First-principles data

r2SCAN, at 300 K with vibrations gives tetragonal MoNbO6Rb (space group P41, No. 76) a r2SCAN volume at 300 K including vibrational effects of 15.98 Å3/atom.